monoclinic BaSrAlGa7 (Cm) / r2SCAN (remark: doubtful: it includes the strain energy of another functional's geometry) / mixing energy relative to BaSrGa8 and BaSrAl8 in the C2/m structure -12.86 meV atom⁻¹